Calculated properties

HISS predicts that interstitial O near the interface of ZrO2/SiO2 on Si(001) (0.2 Å into the amorphous SiO2 from interface 3, the second interface of SiO2 with ZrO2, bonded to 1 O + 2 Zr at charge 0, bonded to 2 Zr at charge -2) (remark: one site in one model; one charge is only metastable; the defect moves or rebonds away from this site; not converged with the cell's size; its depth differs with its charge; the same calculation in HSE06 missed its lab check) has a transition level above valence band of Si (0/-2) of -0.65 eV and a transition level above valence band of Si (-1/-2) of -1.33 eV.

hybrid DFT (HSE06) predicts that a pair made of a C vacancy and S incorporated on the C sublattice in 4H-silicon carbide [P63mc, no. 186] (4H polytype, charge +1, spin 1/2, on the hexagonal site of C and the quasi-cubic site of C, about Cs symmetry, nucleus: S with 4 Si at 2.15 to 2.44 Å, part of the defect, 3.48 Å from the atom with the most spin) (remark: the isotropic part lacks core polarization) has a principal ³³S hyperfine value (smallest in size) of -7.30 MHz, a principal ³³S hyperfine value (middle in size) of -7.40 MHz and a principal ³³S hyperfine value (largest in size) of -8.40 MHz.

RPBE//rev-vdW-DF2 predicts that Al(CH3)2Cl* → Al(CH3)2* + Cl* on Al/Ni-terminated NiAl(110) with 2.4 acac per nm² (1.64 nm² cell, acac: acetylacetonate) (remark: the saddle has no imaginary mode on a rigid slab) has an energy of the transition state relative to the gas-phase reactant of 0.62 eV.

DD-r2SCAN gives a pair made of an O vacancy and Mg incorporated on the Hf sublattice in monoclinic hafnium dioxide [P21/c, no. 14] (3-coordinate O site, mean O–Hf bond length 2.08 Å, spin-only moments 0 μB (charge 0) and 1 μB (charge -1), charge 0 in a higher-lying local minimum) a transition level above valence band (0/-1) of 4.82 eV and a transition level below conduction band (0/-1) of 1.76 eV.

r2SCAN on HSE06 geometries predicts that Zn incorporated on the Ti sublattice in anatase titania [I41/amd, no. 141] (charge -1, spin 1/2, about C2v symmetry, nucleus: Zn with 6 O at 2.01 to 2.21 Å, part of the defect, 2.21 Å from the atom with the most spin) (remark: this charge is never the stable one; the isotropic part lacks core polarization) has an isotropic ⁶⁷Zn hyperfine coupling a of -6.45 MHz and an axial ⁶⁷Zn hyperfine coupling b (A∥ = a + 2b) of -0.76 MHz.

optB86b-vdW predicts that a two-layer MoSSe stack with atomic planes Se, Mo, S, S, Mo, Se from bottom to top, under interlayer sliding from AbA BcB into AbA CaC stacking (layers pressed together at 4 GPa, registry given from bottom to top, anions as capital letters) (remark: not checked against measurements) has a lattice constant (fixed at the lone layer's) of 3.225 Å, a change in the electrostatic potential step (vacuum above minus below) of 248.5 mV, a switchable 2D polarization (half the magnitude of the change in the vertical dipole per area) of 1.100 pC/m, a 2D elastic constant C11 of one layer of 127.1 N/m and a 2D elastic constant C12 of one layer of 28.4 N/m.

PBEsol on HSE06 geometries predicts that an N vacancy (charge +1; 3.2 Å into the amorphous Si2N2O from the interface; nearest its centre are Si at 1.5 Å, Si at 1.8 Å and O at 2.4 Å) in a stack of Si2N2O/Si(001) interface (remark: atoms' shifts narrowly missed their lab check; one small model of the interface) has an initial-state Si 2p binding-energy shift caused by the defect (one atom 1.5 Å from the defect's centre) of 0.32 eV, an initial-state Si 2p binding-energy shift caused by the defect (one atom 1.8 Å from the defect's centre) of 0.03 eV, an initial-state O 1s binding-energy shift caused by the defect (mean over 2 atoms 2.4 Å from the defect's centre) of 0.38 eV, an initial-state N 1s binding-energy shift caused by the defect (one atom 2.4 Å from the defect's centre) of 0.93 eV, an initial-state N 1s binding-energy shift caused by the defect (one atom 2.7 Å from the defect's centre) of 0.26 eV and an initial-state Si 2p binding-energy shift caused by the defect (one atom 2.8 Å from the defect's centre) of 0.63 eV.

rev-vdW-DF2 on r2SCAN+rVV10 geometries gives the reaction Si-O + HCl → Si-Cl + H-O of one molecule with one Si-O bond in SiOₓ glass (x = 1.75, simulated as Si40O70) (3 typical bonds, averaged) (remark: the same calculation in r2SCAN+rVV10 missed its lab check on reaction energies; the glass is a bond-switching model) a reaction energy (from the free gas and the empty glass, negative if favourable) of 1.04 eV.